manganese monosulfide (MnS) (P4_2/mnm)
functional: r2SCAN+rVV10 fit to orders
magnon bandwidth by the fit to orders: 74 meV
Curie-Weiss temperature by the fit to orders: -1479 K
observed: MnS (Fm-3m): Curie-Weiss temperature -530 K

potassium manganese trichloride (KMnCl3) (Pm-3m)
functional: r2SCAN+U+rVV10 fit to orders
magnon bandwidth by the fit to orders: 18 meV
Curie-Weiss temperature by the fit to orders: -217 K
magnon speed by the fit to orders: 7.9 km/s
observed: KMnCl3 (β): Curie-Weiss temperature 1.5 K (fit above 24.3 K)

Ac2NiMnO6 (I4/m)
functional: r2SCAN+U fit to orders
magnon bandwidth by the fit to orders: 245 meV
Curie-Weiss temperature by the fit to orders: 432 K
spin-wave stiffness by the fit to orders: 158 meV Å²

Co3Cr2F15 (C2/c)
functional: r2SCAN+U fit to orders
magnon bandwidth by the fit to orders: 63 meV
Curie-Weiss temperature by the fit to orders: -391 K
magnon speed by the fit to orders: 13.0 km/s
mean-field Néel temperature by the fit to orders: 447 K

K2NiMnCl6 (P4/mmm)
functional: r2SCAN+U fit to orders
magnon bandwidth by the fit to orders: 108 meV
Curie-Weiss temperature by the fit to orders: -266 K
magnon speed by the fit to orders: 13.4 km/s
mean-field Néel temperature by the fit to orders: 347 K

Rb4Fe3Cl12 (R-3m)
functional: r2SCAN+U+rVV10 fit to orders
magnon bandwidth by the fit to orders: 52 meV
Curie-Weiss temperature by the fit to orders: -324 K
magnon speed by the fit to orders: 4.2 km/s

RbFeF3 (Cmmm)
functional: r2SCAN+U fit to orders
magnon bandwidth by the fit to orders: 18 meV
Curie-Weiss temperature by the fit to orders: -151 K
magnon speed by the fit to orders: 6.8 km/s
mean-field Néel temperature by the fit to orders: 141 K
observed: RbFeF3 (Pm-3m): Curie-Weiss temperature -88 K

Ac2CoMnO6 (Fm-3m)
functional: r2SCAN+U fit to orders
magnon bandwidth by the fit to orders: 207 meV
Curie-Weiss temperature by the fit to orders: 523 K
spin-wave stiffness by the fit to orders: 170 meV Å²

K2NiVF6 (P4/mmm)
functional: r2SCAN+U+rVV10 fit to orders
magnon bandwidth by the fit to orders: 48 meV
Curie-Weiss temperature by the fit to orders: -120 K
magnon speed by the fit to orders: 12.8 km/s

AgMnCl3 (Pm-3m)
functional: r2SCAN+U fit to orders
magnon bandwidth by the fit to orders: 22 meV
Curie-Weiss temperature by the fit to orders: -266 K
magnon speed by the fit to orders: 9.5 km/s
mean-field Néel temperature by the fit to orders: 214 K

Ba3Fe2O7 (Ccce)
functional: r2SCAN+U fit to orders
magnon bandwidth by the fit to orders: 140 meV
Curie-Weiss temperature by the fit to orders: 518 K
spin-wave stiffness by the fit to orders: 60 meV Å²

Rb2NiFeCl6 (P4/mmm)
functional: r2SCAN+U+rVV10 fit to orders
magnon bandwidth by the fit to orders: 125 meV
Curie-Weiss temperature by the fit to orders: -341 K
magnon speed by the fit to orders: 22.4 km/s

Fe2ScF9 (P-3m1)
functional: r2SCAN+U fit to orders
magnon bandwidth by the fit to orders: 35 meV
Curie-Weiss temperature by the fit to orders: -335 K
magnon speed by the fit to orders: 11.9 km/s

SmMnO3 (Pnma)
functional: r2SCAN+U fit to orders
magnon bandwidth by the fit to orders: 56 meV
Curie-Weiss temperature by the fit to orders: 209 K
spin-wave stiffness by the fit to orders: 49 meV Å²
observed: Curie-Weiss temperature -15 K (approximate, linear region near 70 K only)

calcite-type manganese(II) carbonate
functional: r2SCAN+U fit to orders
magnon bandwidth by the fit to orders: 4 meV
Curie-Weiss temperature by the fit to orders: -49 K
magnon speed by the fit to orders: 1.7 km/s
mean-field Néel temperature by the fit to orders: 37 K
observed: Curie-Weiss temperature -64.5 K

AgFe2OF5 (Imm2)
functional: r2SCAN+U fit to orders
magnon bandwidth by the fit to orders: 80 meV
Curie-Weiss temperature by the fit to orders: -869 K
magnon speed by the fit to orders: 28.2 km/s
mean-field Néel temperature by the fit to orders: 822 K